Simulation summary

In5AlGa2PAs7 in Pm, -3% biaxial strain in the (100) plane | HSE06 | computed lowest direct bandgap: 0.873 eV | strain energy per atom: 19.80 meV atom⁻¹ | mean biaxial stress (tension positive): -4.075 GPa
PbMgS2 in P3m1, on the lattice of PbCdS2 | PBEsol | computed lowest direct bandgap: 1.734 eV
SrLi6F8 in R-3 | HSE06 | computed lowest direct bandgap: 9.835 eV
chalcopyrite-type CuPN2, -0.8% uniaxial strain along [001] | HSE06 | computed lowest direct bandgap: 3.759 eV | 50th-percentile optical transition energy: 10.16 eV | strain energy per atom: 0.433 meV atom⁻¹ | stress along the uniaxial loading direction (positive for tension): -1.648 GPa